1. trigonal MgZn2Te3 (P31): DFT-HSE06 calculated band gap 2.55 eV
2. monoclinic KGd2Cl4 (C2/m): DFT-r2SCAN calculated band gap 0.82 eV